Computed values

Al6Cu3Ag (space group P3m1) | mBEEF | electronic DOS in a window of about ±0.2 eV centered on the Fermi energy 0.244 states/eV per atom